Computed values

With PBEsol, we obtain for Ba2CoAgN (space group P4/mmm, #123) a density of electronic states g(E) within roughly 0.4 eV on either side of the Fermi level of 0.483 states/eV per atom.
With PBEsol+DMFT, we obtain for Ag2CdVTe4 (space group I-42m) (-1.5% uniaxial strain along [001]) a largest screened d-shell local moment in the paramagnetic phase of 1.402 μB, a max. instantaneous d moment of 2.233 μB and a quasi-particle mass in units of the bare band mass of 2.404.
Calculations on HfSeH2 (space group Pmn2_1, #31) (uniaxial strain ε = +1% along [100]) with HSE06 yield a theoretical minimum direct band gap of 0.800 eV, a strain energy per atom of 0.765 meV atom⁻¹ and an applied uniaxial stress (σ > 0 for tension) of 2.211 GPa.
Calculations on MgY2GeO6 (space group R-3, #148) with PBEsol yield a cell volume per atom of 10.9 Å³ per atom.
With HSE06, we obtain for La2PdTe (space group R-3m) a bulk modulus B0 of 56 GPa.
Calculations on BaSrPb2Sb2O (space group Imm2, #44) with LDA yield an E_f of -1.08 eV per atom.
With rVV10, we obtain for Li2H6SO3 (space group Amm2, #38) an E_f of -1.14 eV per atom.
With PBEsol, we obtain for Ir3Si (space group I4/mcm, #140) a cell volume per atom of 13.6 Å³ per atom.
With rev-vdW-DF2, we obtain for HfPtS2 (space group R-3m) an E_f of -0.97 eV per atom.
Calculations on BaAg2SnS4 (space group I222, #23) with PBEsol (remark: without LO-TO splitting) yield an ω_max(Γ) of 341 cm⁻¹.
With PBEsol, we obtain for TaWTi2Si4 (space group Pmm2, #25) an E_f of -0.40 eV per atom.
With r2SCAN, we obtain for BeZnGe2N4 (space group I-4) an E_f of -0.51 eV per atom.
Calculations on Zr5In (space group P-62m, #189) with PET-OMat-S (machine-learned potential) yield a Hill-averaged shear modulus GH of 43.48 GPa, a Young's modulus (Voigt–Reuss–Hill average) of 112.4 GPa, an elastic stiffness coefficient c11 of 149.0 GPa, an elastic stiffness coefficient c12 of 50.40 GPa, an elastic stiffness coefficient c13 of 63.44 GPa and an elastic stiffness coefficient c33 of 163.2 GPa.
Calculations on Mg4SSe2Te (space group P-4m2, #115) with r2SCAN (remark: without LO-TO splitting) yield an ω_max(Γ) of 344 cm⁻¹.
Calculations on Sc2SeSCl2 (space group Pmm2, #25) with HSE06+D3 yield a density ρ of 3.070 g/cm3, a ⟨dNN⟩ of 2.535 Å, an average distance from S to its 4 nearest neighbors of 2.608 Å and an average distance from Se to its 4 nearest neighbors of 2.652 Å.
Calculations on Sc4Zr2Cr2ON (space group I4/mmm, #139) with PBEsol (remark: without LO-TO splitting) yield an ω_max(Γ) of 553 cm⁻¹.